formula & case & functional & remark & shortest Mo–W distance between the molecule and the surface (Mo in the molecule, W in the surface) [Å] & z(Mo, precursor) − z(top heavy atom, undisturbed layer) [Å] & net Bader charge on the adsorbed molecule [e] \\
\hline
W(110) (clean surface) & MoCl5 adsorbed on a full inhibitor layer of trichloro(propyl)silane (bound by Si(nPr)Cl3 → SiC3H7* + 3 Cl*; 1.3 per nm²), less one molecule per cell,, 1.48 nm² surface unit cell & r2SCAN+rVV10 & the inhibitors move aside, over an unknown barrier & 2.73 & -2.1 & -1.83 \\